Calculated properties

## chlorine-doped rutile GeO2 (P42/mnm), 3.12% O-site substitution, 2.2×10²¹ cm⁻³, periodic array of neutral dopants, at the undoped r2SCAN lattice, no spin-orbit coupling
HSE06 on r2SCAN geometries results
remark: this method missed its lab check
theoretical change in the band gap on doping (between the host-like band edges): -0.220 eV

## Zn2SnO4 (P4122) with 6.25% of the Zn sites occupied by Ga (1.5×10²¹ cm⁻³), periodic array of neutral dopants, site beside 6 O, at the undoped r2SCAN lattice, site symmetry 2, no spin-orbit coupling
HSE06 on r2SCAN geometries results
remark: this method missed its lab check; another form is close in energy, and other methods may prefer it
theoretical change in the band gap on doping (between the host-like band edges): -0.187 eV

## GaN (P63mc) with Hf on 6.25% of the Ga sites (2.7×10²¹ cm⁻³), periodic array of neutral dopants, at the undoped r2SCAN lattice, no spin-orbit coupling
LAK on r2SCAN geometries results
remark: the same calculation in HSE06 missed its lab check
theoretical change in the band gap on doping (between the host-like band edges): 0.045 eV

## In_Zn-doped MgZnO2 (Pmc21) at 6.25% site fraction, 1.3×10²¹ In/cm³, ordered alloy, periodic array of neutral dopants, at the undoped r2SCAN lattice, no spin-orbit coupling
HSE06 on r2SCAN geometries results
remark: this method missed its lab check
theoretical change in the band gap on doping (between the host-like band edges): -0.329 eV

## InGaZnO4 (R3m) with Zr on 4% of the In sites (4.9×10²⁰ cm⁻³), crystal with Ga and Zn in separate layers, periodic array of neutral dopants, at the undoped r2SCAN lattice, no spin-orbit coupling
r2SCAN meta-GGA results
remark: the same calculation in HSE06 missed its lab check
theoretical change in the band gap on doping (between the host-like band edges): 0.027 eV

## F-43m AlP containing 3.8×10²⁰ cm⁻³ of Be_Al defects (1.56% of Al sites), periodic array of neutral dopants, at the undoped r2SCAN lattice, no spin-orbit coupling
r2SCAN meta-GGA results
remark: the same calculation in HSE06 missed its lab check
theoretical change in the band gap on doping (between the host-like band edges): -0.023 eV

## S-substituted 2H-WSe2 (P63/mmc, 2.08% of Se replaced, N_S = 6.7×10²⁰ cm⁻³), bulk layered crystal, periodic array of neutral dopants, at the undoped r2SCAN+rVV10 lattice, no spin-orbit coupling
TASK on r2SCAN+rVV10 geometries results
remark: the same calculation in HSE06 missed its lab check
theoretical change in the band gap on doping (between the host-like band edges): 0.001 eV

## Ga-doped MgZnO2 (Pmc2₁) with 3.12% of the Zn sites replaced by Ga (6.6×10²⁰ cm⁻³), ordered alloy, periodic array of neutral dopants, at the undoped r2SCAN lattice, no spin-orbit coupling
LAK on r2SCAN geometries results
remark: the same calculation in HSE06 missed its lab check
theoretical change in the band gap on doping (between the host-like band edges): -0.053 eV

## bulk GaN (P63mc) in which zirconium occupies 2.78% of the gallium positions (impurity density 1.2×10²¹ cm⁻³), periodic array of neutral dopants, at the undoped r2SCAN lattice, no spin-orbit coupling
TASK on r2SCAN geometries results
remark: the same calculation in HSE06 missed its lab check
theoretical change in the band gap on doping (between the host-like band edges): 0.045 eV

## crystalline BP (F-43m) containing 3.12 Si_B impurities per hundred B sites (1.3×10²¹ cm⁻³), periodic array of neutral dopants, at the undoped r2SCAN lattice, no spin-orbit coupling
r2SCAN meta-GGA results
remark: the same calculation in HSE06 missed its lab check
theoretical change in the band gap on doping (between the host-like band edges): -0.071 eV

## F_O-substituted α-Ga2O3 (R-3c) at an F fraction of 1.04% on the O site, 6.5×10²⁰ cm⁻³, periodic array of neutral dopants, at the undoped r2SCAN lattice, no spin-orbit coupling
r2SCAN meta-GGA results
remark: the same calculation in HSE06 missed its lab check
theoretical change in the band gap on doping (between the host-like band edges): -0.037 eV

## F-43m InAs containing 2.8×10²⁰ cm⁻³ of B_In defects (1.56% of In sites), periodic array of neutral dopants, at the undoped r2SCAN+rVV10 lattice, no spin-orbit coupling
LAK on r2SCAN geometries results
remark: the same calculation in HSE06 missed its lab check
theoretical change in the band gap on doping (between the host-like band edges): -0.079 eV

## InGaZnO4:B (R3m, 11.1% substitution on the Zn site, [B] = 1.4×10²¹ cm⁻³), crystal with Ga and Zn in separate layers, periodic array of neutral dopants, at the undoped r2SCAN lattice, site symmetry m, no spin-orbit coupling
TASK on r2SCAN geometries results
remark: the same calculation in HSE06 missed its lab check; another form is close in energy, and other methods may prefer it
theoretical change in the band gap on doping (between the host-like band edges): -0.031 eV

## Si-substituted 2H-WSe2 (P63/mmc, 2.08% of Se replaced, N_Si = 6.7×10²⁰ cm⁻³), bulk layered crystal, periodic array of neutral dopants, at the undoped r2SCAN+rVV10 lattice, no spin-orbit coupling
HSE06 on r2SCAN+rVV10 geometries results
remark: not checked against measurements; other states lie between the host-like edges
theoretical change in the band gap on doping (between the host-like band edges): 0.083 eV
theoretical gap between the doped cell's filled and empty bands (at the sampled k-points): 1.068 eV